First-principles data

Crystal  Space group  Method  Wavelength (dip in reflectance) [nm]  Reflectance (dip in reflectance) [%]
alpha-ThSi2-type lanthanum disilicide  -  r2SCAN  440  45
intermetallic WBe12  I4/mmm  r2SCAN  500  36